Simulation summary

formula, space group, case, method, result
Ag2 Se1 Te1, "Cm, no. 8", -, r2SCAN+rVV10, volume per atom 26.4 Å^3/atom
NbB3, C2/c, dilute Cu solute, r²SCAN, solution energy of Cu 0.56 eV; E_sol(Cu) at the solubility limit 0.56 eV; change in supercell volume due to one Cu atom -1.5 Å3; ΔH_sol(saturation) − ΔH_sol(elemental reference) 0.00 eV
Ga3AsTe2Se, Cm, Bi on Te's site, "the study of a defect (r2SCAN+rVV10, against HSE06's band edges)", mid-gap defect formation energy in the most favourable chemical-potential limit 1.46 eV
As1 Rh2 Sn1, "P21/c, no. 14", compare: mixture, PBEsol against the same mixture relaxed again, PBEsol energy relative to the mixture of competing phases -82 meV per atom
Cu7 Ge1(100) surface, "P21/m, no. 11", -, r²SCAN, WF 4.50 eV
O10 Sn1 Ti4, "P-1, no. 2", -, r2SCAN+rVV10, energy of the self-trapped hole level above the valence band maximum 1.03 eV; self-trapped hole (STH) binding energy 0.12 eV
Ba2 I1 Sb1, "R-3m, no. 166", -, HSE06, theoretical minimum direct band gap 1.60 eV
Pt2Cd, Fd-3m, (311) surface, r2SCAN+rVV10, WF 4.90 eV